formula & method & remark & log10 of the forward rate constant in s⁻¹ (200 °C) & log10 of the forward rate constant in s⁻¹ (300 °C) & log10 of the forward rate constant in s⁻¹ (400 °C) & log10 of the backward rate constant in s⁻¹ (300 °C, per site at unit coverages) \\
\hline
the reaction cyclo[C(CH3)(SiCl2)CHCHCHCH]* → (MeCp)* + SiCl2* on Si-terminated HfSi(210) (axes b < c < a) & harmonic transition-state theory on optB88-vdW//rev-vdW-DF2 & the same calculation in rev-vdW-DF2 missed its lab check on barriers & 10.9 & 11.6 & 12.0 & 4.9 \\